Calculated properties

a-SiO2 (4.1 OH/nm²), MoO2Br2 adsorbed on a full inhibitor layer of (dimethylamino)trimethylsilane (bound by SiMe3(NMe2) + H* → SiC3H9* + C2H7N; 2.8 per nm²), 1.45 nm² supercell by transition-state theory on HSE06-D3(BJ)//r²SCAN+rVV10 (remark: not checked against measurements; one patch of a glass that a learned potential made; the slab has a lower form; with estimated vibrations) → decadic logarithm of the molecular desorption rate constant in s⁻¹ at 250 °C 12.2